CoPtSi (space group F-43m) was studied in DFT (PBEsol) (remark: doubtful: it includes the strain energy of another functional's geometry), where its heat of formation equals -0.56 eV/atom. Within PET-MAD-S 1.6+D3(BJ) (machine-learned potential), CdHgS2 (space group P3m1) (P3m1 order with 33% unlike pairs) is found to have a heat of formation of -0.56 eV/atom. Within MACE-MPA-0 (machine-learned potential), Zn<sub>4</sub>PbS<sub>5</sub> (space group I-4m2) is found to have a heat of formation of -0.68 eV/atom. Zn<sub>2</sub>CaPSb (space group P3m1) was studied in DFT (PBEsol), where its heat of formation equals -0.52 eV/atom. Within MACE-MPA-0 (machine-learned potential), SnGe<sub>4</sub>C (space group P2<sub>1</sub>) is found to have a heat of formation of 0.31 eV/atom. Within r2SCAN meta-GGA, GeBi3InTe7 (space group P3m1) (remark: doubtful: it includes the strain energy of another functional's geometry) is found to have a heat of formation of -0.23 eV/atom. AlWMo (space group I4mm) was studied in PET-OMat-S (machine-learned potential), where its heat of formation equals -0.08 eV/atom. perovskite-type rubidium niobate (space group Amm2) was studied in DFT (PBEsol), where its heat of formation equals -2.54 eV/atom. Sr2HfTiO6 (space group I4/m) was studied in r2SCAN meta-GGA, where its heat of formation equals -3.54 eV/atom. Within DFT (PBEsol), GaRu<sub>3</sub> (space group I4/mmm) is found to have a heat of formation of 0.01 eV/atom. CdSn3S4 (space group P4mm) was studied in SevenNet-0 (machine-learned potential) (remark: doubtful: it includes the strain energy of another functional's geometry), where its heat of formation equals -0.35 eV/atom. Cu<sub>2</sub>FI (space group P3m1) was studied in DFT (PBEsol), where its heat of formation equals -0.44 eV/atom.